| Crystal | System | Functional | Remark | Reaction energy per molecule relative to the uncoated surface and gas-phase molecules (negative = favorable) [eV] | Reaction energy per unit area relative to the uncoated surface and gas-phase molecules (negative = favorable) [eV/nm²] |
|---|---|---|---|---|---|
| bare Cu(111) | ordered monolayer of the thiol C11H24S (R-SH → RS* + ½ H2, R = undecyl), 3.64 molecules per nm², 1 per cell | rev-vdW-DF2 | not checked against measurements; without the metal adatoms that real thiolates bind | -2.00 | -7.3 |